| crystal | symmetry | theory | result |
|---|---|---|---|
| Ho-Cd compound HoCd | No. 221 | DFT (r2SCAN) | unscreened plasma frequency ω_p from the r²SCAN functional 4.50 eV; r2SCAN resistivity of a square wire of width 8 nm at 300 K 41.9 μΩ·cm; electron-phonon resistivity at 77 K in the Ziman approximation 6.21 μΩ·cm; temperature coefficient of the phonon-limited resistivity at 300 K in r2SCAN 0.343 % per K; τ_Drude (300 K, r2SCAN) 8.3 fs; ρ_max/ρ_min over crystal directions in r2SCAN 1 |
| Dy-Zn-In compound DyZn4In | No. 216 | a learned potential, which relaxed it where DFT didn't | MLIP-relaxed volume 18.62 Å^3/atom; ML-potential formation energy at its own relaxed geometry -0.163 eV per atom; energy above hull after MLIP-only relaxation 167 meV/atom |